Computed values

r2SCAN predicts that AgSn2Te3 (P4/mmm) has a magnetization M of 0.00 Bohr magnetons per atom. r2SCAN gives Hf7 O1 Sn1 (P3m1, no. 156) a magnetization M of 0.00 Bohr magnetons per atom. r2SCAN predicts that ordered Ga$_{0.5}$Al$_{0.5}$Te (C2/c, no. 15) has a magnetization M of 0.00 Bohr magnetons per atom. r2SCAN predicts that Tb4Zn13 (Im-3m) (remark: 4f moments left out) has a magnetization M of 0.00 Bohr magnetons per atom. r2SCAN gives N3 Ti1 V2 (P-3m1, no. 164) a magnetization M of 0.00 Bohr magnetons per atom. r2SCAN gives Ru2 Si1 (Pnma, no. 62) a magnetization M of 0.00 Bohr magnetons per atom. r2SCAN predicts that C4 N1 Ti3 W2 (R-3m, no. 166) has a magnetization M of 0.00 Bohr magnetons per atom. r2SCAN gives Zr2PO2 (P-3m1) a magnetization M of 0.00 Bohr magnetons per atom. r2SCAN+rVV10 gives Pd1 S2 (Fd-3m, no. 227) a magnetization M of 0.00 Bohr magnetons per atom. r2SCAN+rVV10 gives B4 Cd2 Zr3 (P-3m1, no. 164) a magnetization M of 0.00 Bohr magnetons per atom. r2SCAN gives GdY17Ga6O36 (Cm) (remark: the magnetic order is undecided) a magnetization M of 0.12 Bohr magnetons per atom. r2SCAN gives Nb4 Ni14 Pb1 Sb2 (I4/mmm, no. 139) a magnetization M of 0.00 Bohr magnetons per atom. r2SCANh predicts that Ca23 In1 O48 Pa1 W7 (P1, no. 1) has a magnetization M of 0.00 Bohr magnetons per atom. r2SCAN+rVV10 predicts that Ta3 U1 (Fm-3m, no. 225) has a magnetization M of 0.00 Bohr magnetons per atom. r2SCAN gives Ga4 O9 Sc2 (C2/m, no. 12) a magnetization M of 0.00 Bohr magnetons per atom. revTPSS predicts that Ir1 Pt1 (P4/nmm, no. 129) has a magnetization M of 0.00 Bohr magnetons per atom.